Calculations on Os_Ga in gallium arsenide (GaAs) (in its lowest form at each charge) with HSE yield a CTL (+1/0) referenced to the valence band edge, cell volume changed hydrostatically by -1.5% of 0.812 eV, a CTL (+1/0) referenced to the valence band edge, cell volume changed hydrostatically by +1.5% of 0.824 eV, a (+1/0) transition level above the valence band maximum under -2% biaxial (001) in-plane strain, for the lowest-energy orientation of 0.648 eV, a (+1/0) transition level above the valence band maximum under +2% biaxial (001) in-plane strain, for the lowest-energy orientation of 0.625 eV, a defect level E(+1/0) − Ev in the most stable orientation, uniaxially stressed along [110] to -1% strain of 0.743 eV and a defect level E(+1/0) − Ev in the most stable orientation, uniaxially stressed along [110] to +1% strain of 0.741 eV.

Calculations on the Sc_Si–Si_C center in 4H-silicon carbide (in its lowest form at each charge) with HSE (remark: its two charges lie on unlike sites or axes; a charge isn't stable at this strain; not checked against measurements) yield a CTL (+1/0) referenced to the valence band edge, cell volume changed hydrostatically by -1.5% of 1.018 eV, a CTL (+1/0) referenced to the valence band edge, cell volume changed hydrostatically by +1.5% of 0.791 eV, an ε(+1/0) − E_VBM at +2% biaxial (001) strain of 0.006 eV and a defect level E(+1/0) − Ev in the most stable orientation, uniaxially stressed along [100] to +1% strain of 0.811 eV.

Calculations on the Be_Ga–F_i center in gallium nitride (GaN) (in its lowest form at each charge) with HSE (remark: the pair may not be bound; not checked against measurements) yield a CTL (-1/-2) referenced to the valence band edge, cell volume changed hydrostatically by -1.5% of 2.207 eV, a CTL (-1/-2) referenced to the valence band edge, cell volume changed hydrostatically by +1.5% of 2.156 eV, an ε(-1/-2) − E_VBM at -2% biaxial (001) strain of 2.263 eV, a defect level E(-1/-2) − Ev in the most stable orientation, uniaxially stressed along [100] to -1% strain of 2.158 eV and a defect level E(-1/-2) − Ev in the most stable orientation, uniaxially stressed along [100] to +1% strain of 2.128 eV.

With HSE, we obtain for Mg on Hf's site next to Sc on Hf's site in monoclinic HfO2 (P21/c) (in its lowest form at each charge) (remark: the pair may not be bound; its two charges lie on unlike sites or axes; not checked against measurements) a CTL (-1/-3) referenced to the valence band edge, cell volume changed hydrostatically by -1.5% of 1.695 eV, a CTL (-1/-3) referenced to the valence band edge, cell volume changed hydrostatically by +1.5% of 1.618 eV, an ε(-1/-3) − E_VBM at -2% biaxial (001) strain of 1.784 eV, an ε(-1/-3) − E_VBM at +2% biaxial (001) strain of 1.579 eV, a defect level E(-1/-3) − Ev, uniaxially stressed along [100] to -1% strain of 1.689 eV and a defect level E(-1/-3) − Ev, uniaxially stressed along [100] to +1% strain of 1.619 eV.

With HSE, we obtain for the S_Si–Cl_i center in silicon (Si) (in its lowest form at each charge) a CTL (+1/0) referenced to the valence band edge, cell volume changed hydrostatically by -1.5% of 0.994 eV, a CTL (+1/0) referenced to the valence band edge, cell volume changed hydrostatically by +1.5% of 0.939 eV, a (+1/0) transition level above the valence band maximum under +2% biaxial (001) in-plane strain, for the lowest-energy orientation of 0.671 eV, a defect level E(+1/0) − Ev in the most stable orientation, uniaxially stressed along [110] to -1% strain of 0.907 eV and a defect level E(+1/0) − Ev in the most stable orientation, uniaxially stressed along [110] to +1% strain of 0.951 eV.

Calculations on the Sc_Mg–Ti_Mg center in magnesium oxide (MgO) (in its lowest form at each charge) with HSE (remark: the pair may not be bound; the supercell may bias an open shell's anisotropy; not checked against measurements) yield a CTL (+2/+1) referenced to the valence band edge, cell volume changed hydrostatically by -1.5% of 4.325 eV, a CTL (+2/+1) referenced to the valence band edge, cell volume changed hydrostatically by +1.5% of 4.343 eV, a (+2/+1) transition level above the valence band maximum under -2% biaxial (001) in-plane strain, for the lowest-energy orientation of 4.289 eV, a (+2/+1) transition level above the valence band maximum under +2% biaxial (001) in-plane strain, for the lowest-energy orientation of 4.356 eV, a defect level E(+2/+1) − Ev in the most stable orientation, uniaxially stressed along [110] to -1% strain of 4.280 eV and a defect level E(+2/+1) − Ev in the most stable orientation, uniaxially stressed along [110] to +1% strain of 4.287 eV.

With HSE, we obtain for the Fe_Ga–Hf_Ga center in β-gallium oxide (C2/m) (in its lowest form at each charge) (remark: the supercell may bias an open shell's anisotropy; not checked against measurements) a CTL (+1/0) referenced to the valence band edge, cell volume changed hydrostatically by -1.5% of 3.234 eV, a CTL (+1/0) referenced to the valence band edge, cell volume changed hydrostatically by +1.5% of 3.138 eV, an ε(+1/0) − E_VBM at -2% biaxial (001) strain of 3.229 eV, an ε(+1/0) − E_VBM at +2% biaxial (001) strain of 3.014 eV, a defect level E(+1/0) − Ev, uniaxially stressed along [100] to -1% strain of 3.197 eV and a defect level E(+1/0) − Ev, uniaxially stressed along [100] to +1% strain of 3.173 eV.